Q: What does DFT-HSE06 give for C on O's site next to La on Zr's site in HfZrO4 (space group Pc) (polar orthorhombic phase, Hf and Zr in alternate (001) planes, charge 0, spin 1/2, on the O site with 1 Hf and 2 Zr at a mean 2.11 Å, about C1 symmetry, nucleus: O with 2 Zr at 2.00 to 2.20 Å and 1 Hf at 2.10 Å, 2.85 Å from the atom with the most spin)?
A: The isotropic ¹⁷O hyperfine coupling a is -9.53 MHz, the axial ¹⁷O hyperfine coupling b (A∥ = a + 2b) is -3.32 MHz, the quadrupole coupling eQVzz/h of ¹⁷O is 0.98 MHz, the field-gradient asymmetry η is 0.79, the net spin on the atom (in its Voronoi cell) is 0.026 electrons and the net s spin on the atom (in its PAW sphere) is 0.001 electrons.

Task: estimate the PBEsol ΔSCF on r2SCAN+rVV10 geometries result for a surface Co atom (bonded to 9 Co, and to Cl and W of the adsorbate; 0.1 Å above the adsorbate-free surface's top heavy atom; one of 2 alike) beside reacted WOCl4 (split into Cl3OW (on Co) and Cl (on Co)) on clean Co(0001) (θ = 1.19 nm⁻²) (remark: its lab check passed, but had no case like this; its calibration, in a metal, may not carry over; other products may be lower; about the mean of a spin-split line).
Answer: core-level Co 2p3/2 binding energy (from the Fermi level, calibrated to one measured line) 778.11 eV